Th3P4-type Np3As4 (I-43d): theory against experiment

Lattice constant a: expt.: 8.516 Å (Th3P4 type) | calculated: DFT (PBEsol) 8.354 Å
Net moment: expt.: 0.57 μB (saturation moment per atom, magnetization) | calculated: DFT (PBE) 1.306 μB/atom